1. romarchite (stannous oxide), As substitutional on O (AsO): HSE06 nearest-neighbour distance d<sub>NN</sub> of As (neighbour: Sn), charge -1 2.58 angstrom, off-center distance of the As dopant, charge state -1 0.08 angstrom